DFT results

Calculations on an O atom (bonded to 1 In and 3 Zn; 3.08 Å from the defect) at an O vacancy (charge 0; the missing O was bonded to 4 In; nearest metals In at 1.5 Å, In at 2.1 Å, In at 2.2 Å, In at 2.6 Å and Zn at 3.7 Å) in amorphous indium gallium zinc oxide with an atomic ratio of In:Ga:Zn = 5:1:6 with r2SCAN (remark: such values missed their lab check; a learned potential made the glass) yield a quadrupole coupling C_Q of ¹⁷O of -2.21 MHz and a field-gradient asymmetry η of 0.07.

Calculations on an O vacancy holding one H (charge 0; with one electron trapped on metals) in amorphous indium gallium zinc oxide with an atomic ratio of In:Ga:Zn = 1:2:1 with HSE06 on r2SCAN geometries (remark: not checked against measurements; a learned potential made the glass; such forms are almost never the stable ones; some sites may ionize in a larger cell) yield a standard deviation of the whole ESR pattern from In, Ga and H hyperfine splittings (mean over 13 sites) of 384.7 mT, a standard deviation of the whole ESR pattern from In, Ga and H hyperfine splittings (lowest of 13 sites) of 59.9 mT, a standard deviation of the whole ESR pattern from In, Ga and H hyperfine splittings (highest of 13 sites) of 861.8 mT and a scatter (1σ) of the standard deviation of the whole ESR pattern from In, Ga and H hyperfine splittings (over 13 sites) of 270.3 mT.

With HSE06, we obtain for the complex formed by germanium at the silicon position and a nitrogen monovacancy in beta-Si₃N₄ (on the N site with 3 Si neighbours at a mean 1.73 Å, net spin 0 μB at charge +1 and 1 μB at charge 0, in a metastable form at charge +1) (remark: such values missed their lab check) a relaxation energy (charge +1, from the geometry of charge 0) of 0.99 eV, a Huang Rhys factor (charge +1, from the geometry of charge 0) of 23, an effective phonon energy (charge +1, along the +1/0 configuration coordinate) of 36 meV, a relaxation energy (charge 0, from the geometry of charge +1) of 1.03 eV, a Huang Rhys factor (charge 0, from the geometry of charge +1) of 23 and an effective phonon energy (charge 0, along the +1/0 configuration coordinate) of 39 meV.

Calculations on interstitial N in 2H-WS2 (P63/mmc) with DD-RSH-CAM (remark: a lower state may be missing; this method missed its lab check on levels) yield an emission width at 300 K (electron capture at charge 0) of 0.22 eV.